{"formula": "In4AlN3Sb2", "sg": "Cm", "xc": "DFT (PBEsol)", "density of states within about 0.4 eV of the Fermi level [states/eV per atom]": 0.219}
{"formula": "CaAu5", "sg": "F-43m", "xc": "HSE06 hybrid DFT", "density of states within about 0.4 eV of the Fermi level [states/eV per atom]": 0.291}
{"formula": "In5P2N2Sb", "sg": "Cm", "xc": "mTASK", "density of states within about 0.4 eV of the Fermi level [states/eV per atom]": 0.073}
{"formula": "LaZnAs", "sg": "Cmcm", "xc": "r2SCAN meta-GGA", "density of states within about 0.4 eV of the Fermi level [states/eV per atom]": 0.359}
{"formula": "ScRuCo2C", "sg": "P4/mmm", "xc": "MS0", "density of states within about 0.4 eV of the Fermi level [states/eV per atom]": 0.364, "spin polarisation near the Fermi level [%]": 1.56, "largest spin moment on one atom [μB]": 1.128}
{"formula": "FeIr3", "sg": "P4/mmm", "case": "+2.25% biaxial strain in the (001) plane", "xc": "HSE06 hybrid DFT", "density of states within about 0.4 eV of the Fermi level [states/eV per atom]": 0.711, "highest zone-centre vibration of the computed cell [cm⁻¹]": 212.9, "largest spin moment on one atom [μB]": 3.689, "energy relative to the unstrained cell [meV/atom]": 17.43, "mean in-plane stress, positive in tension [GPa]": 8.960}
{"formula": "Hf2TaWS4Se4", "sg": "C2/m", "xc": "HSE06+D3(BJ)", "density of states within about 0.4 eV of the Fermi level [states/eV per atom]": 0.336}
{"formula": "AlB2-type VB2", "xc": "WC", "density of states within about 0.4 eV of the Fermi level [states/eV per atom]": 0.398}
{"formula": "Ni2Cu", "sg": "P-3m1", "xc": "HISS", "density of states within about 0.4 eV of the Fermi level [states/eV per atom]": 0.356, "spin polarisation near the Fermi level [%]": -46.35, "largest spin moment on one atom [μB]": 1.168}
{"formula": "ordered CoGa0.25Al0.75", "sg": "Pmmm", "xc": "HSE06 hybrid DFT", "density of states within about 0.4 eV of the Fermi level [states/eV per atom]": 0.265}
{"formula": "Zr2CrN", "sg": "P-3m1", "xc": "AM05", "density of states within about 0.4 eV of the Fermi level [states/eV per atom]": 0.682, "largest spin moment on one atom [μB]": 2.284}
{"formula": "Zr2P", "sg": "P4/nmm", "xc": "r2SCAN meta-GGA", "density of states within about 0.4 eV of the Fermi level [states/eV per atom]": 0.545, "highest zone-centre vibration of the computed cell [cm⁻¹]": 328.3}
{"formula": "MoNb5N6", "sg": "P-62m", "xc": "HSEsol", "density of states within about 0.4 eV of the Fermi level [states/eV per atom]": 0.134}
{"formula": "In3Ga3NAs5", "sg": "Pmm2", "xc": "DFT (PBEsol)", "density of states within about 0.4 eV of the Fermi level [states/eV per atom]": 0.073}
{"formula": "Cu5InF8", "sg": "I-4", "xc": "BLYP", "density of states within about 0.4 eV of the Fermi level [states/eV per atom]": 0.247}
{"formula": "ordered In0.5Ga0.5Sb0.5As0.5", "sg": "P4/nmm", "xc": "r2SCAN meta-GGA", "remark": "doubtful", "density of states within about 0.4 eV of the Fermi level [states/eV per atom]": 0.349}
{"formula": "Zr2SnPtSe8", "sg": "P3m1", "case": "+3% biaxial strain in the (0001) plane", "xc": "rVV10", "density of states within about 0.4 eV of the Fermi level [states/eV per atom]": 0.228, "energy relative to the unstrained cell [meV/atom]": 16.63, "mean in-plane stress, positive in tension [GPa]": 3.376}
{"formula": "WZrMo2S8", "sg": "P-6m2", "xc": "r2SCAN meta-GGA", "density of states within about 0.4 eV of the Fermi level [states/eV per atom]": 0.133}
{"formula": "Mn2FeCoNi8", "sg": "Fmmm", "xc": "r2SCAN+rVV10", "remark": "not the ground state", "density of states within about 0.4 eV of the Fermi level [states/eV per atom]": 0.804, "spin polarisation near the Fermi level [%]": -56.85, "largest spin moment on one atom [μB]": 3.611}
{"formula": "IrAuSn4", "sg": "P4/mmm", "xc": "HSE06 hybrid DFT", "density of states within about 0.4 eV of the Fermi level [states/eV per atom]": 0.351}
{"formula": "Cr3Mo2WB6", "sg": "C2", "xc": "LAK", "density of states within about 0.4 eV of the Fermi level [states/eV per atom]": 0.501}
{"formula": "Ba3MgGe2", "sg": "Pn-3m", "xc": "DFT-LDA", "density of states within about 0.4 eV of the Fermi level [states/eV per atom]": 0.671, "highest zone-centre vibration of the computed cell [cm⁻¹]": 143.2}
{"formula": "Ru2Co2Ni", "sg": "P2/m", "xc": "DFT (PBEsol)", "density of states within about 0.4 eV of the Fermi level [states/eV per atom]": 1.255, "spin polarisation near the Fermi level [%]": -30.82, "shear modulus (Hill average) [GPa]": 128.6, "Young's modulus (Hill average) [GPa]": 331.4, "highest zone-centre vibration of the computed cell [cm⁻¹]": 280.8, "largest spin moment on one atom [μB]": 1.753}
{"formula": "LuTi2Co3", "sg": "P4/mmm", "xc": "r2SCAN+rVV10", "density of states within about 0.4 eV of the Fermi level [states/eV per atom]": 0.429, "spin polarisation near the Fermi level [%]": 60.38, "largest spin moment on one atom [μB]": 1.310}